Within GFN1-xTB (tight binding), Ga3P2As (space group P63mc) is found to have a volume of 23.0 Å^3/atom.

Within DFT (r2SCAN), CaSnSe2 (space group P4/mmm) is found to have a volume of 26.8 Å^3/atom.

Within DFT-PBEsol, ZrVO4 (space group Pc) is found to have a volume of 10.5 Å^3/atom.

ScZrSi4 (space group F-43m) was studied in hybrid DFT (HSE06), where its volume equals 15.3 Å^3/atom.